Simulation summary

orthorhombic copper germanium selenide, substitutional S on the Se site (next to 3 Cu and 1 Ge), 1 in 15 by DFT (PBEsol) (remark: doubtful: it relaxed to a cell whose proportions differ from the given one's by over 8%) → density of states within about 0.4 eV of the Fermi level 0.190 states/eV per atom